Simulation summary

[r²SCAN+rVV10] Be4PoSe3 (Pmm2, no. 25): rigidity modulus = 50 GPa, elastic modulus = 122 GPa
[r2SCAN meta-GGA] KAg3GaTa3O12 (R-3, no. 148): ρ = 8.29 g cm⁻³, energy above the lowest-energy combination of other phases = 75 meV per atom, atomization energy per atom = 5.58 eV/atom, total DOS at the Fermi energy = 0.26 per eV per atom
[GGA-PBEsol] CaB2C2 (P4/mbm): total magnetic moment per atom = 0.0 Bohr magnetons per atom
[the study of a defect (r²SCAN, against HSE06's band edges, with one trapped carrier's self-interaction removed)] K2NaY2(AsO4)3 (I4_1/acd, no. 142), Ca substitutional on Y: E_form (mid-gap Fermi level, growth conditions favoring the defect) = 0.54 eV
[r2SCAN meta-GGA] Fe2PdCu (P4mm, no. 99), (102) face: surface energy = 1.9 J m-2
[r2SCAN meta-GGA] RhPdP (Pnma), (100) surface: electron work function = 4.8 eV
[r2SCAN meta-GGA] V6O13 (C2/m, no. 12), neutral O vacancy, O-rich growth conditions: defect formation energy = 2.9 eV
[r²SCAN+rVV10] AgPt2Se3 (P-3m1), (0001) surface: ionization potential = 5.1 eV